r²SCAN run on Zn₂PtO₄ (P4₃22, tetragonal) finished: specific heat at constant volume at 298 K = 0.343 J/g·K
r²SCAN run on CaP (P6̄2m, hexagonal) finished: εs = 11.8
HSE06 + spin-orbit coupling run on YSbS₃ (P2₁/m, monoclinic) finished: S (undoped, 900 K) = -37 uV/K
r²SCAN+rVV10 run on Sr₆Te₅Se (C2/m, monoclinic) finished: F_vib including zero-point energy at 50 K = 18 meV per atom, F_vib including zero-point energy at 100 K = 11 meV per atom, F_vib including zero-point energy at 200 K = -18 meV per atom, F_vib including zero-point energy at 298 K = -59 meV per atom, F_vib including zero-point energy at 600 K = -229 meV per atom, F_vib including zero-point energy at 1000 K = -514 meV per atom
HSE06 + spin-orbit coupling run on Bi3NbO7 (C2221), electrons finished: thermopower at 900 K for a doping level of 1e+18 cm⁻³ = -714 uV/K, thermopower at 900 K for a doping level of 1e+19 cm⁻³ = -516 uV/K, thermopower at 900 K for a doping level of 1e+20 cm⁻³ = -322 uV/K, thermopower at 900 K for a doping level of 1e+21 cm⁻³ = -149 uV/K
r²SCAN + spin-orbit coupling run on Cu₂ZnSnSe₄ (I4̄2m, tetragonal), p-type transport (remark: The undoped crystal's own electrons and holes change the coefficient by 10 μV/K or more up to 10¹⁹ per cm³ at 300 K, up to 10²⁰ at 600 K and up to 10²⁰ at 900 K, and the second set's often at heavier doping and lower temperature too. Those values, of which some even have their sign reversed, hang on the gap, and on giving electrons and holes the same relaxation time. r2SCAN usually makes a gap too narrow. HSE06 gives these bands a gap of 0.57 eV) finished: maximum power factor per unit relaxation time (PF/τ) at 300 K = 13 ×10¹⁰ W/(m K² s), maximum power factor per unit relaxation time (PF/τ) at 600 K = 41 ×10¹⁰ W/(m K² s), maximum power factor per unit relaxation time (PF/τ) at 900 K = 69 ×10¹⁰ W/(m K² s)
r²SCAN run on MnRh₂Te₂Se₂ (C2/m, monoclinic) finished: average second-order on-site IFC of Mn atoms = 62 N/m, average second-order on-site IFC of Rh atoms = 182 N/m, average second-order on-site IFC of Te atoms = 147 N/m, average second-order on-site IFC of Se atoms = 106 N/m
r²SCAN+rVV10 run on AgBiTeSe (P6₃mc, hexagonal) finished: convex hull distance ΔE_hull = 42 meV per atom, crystal binding energy relative to isolated atoms = 2.96 eV/atom, D_calc = 7.27 g/cm3, formation energy with SOC = -0.169 eV/atom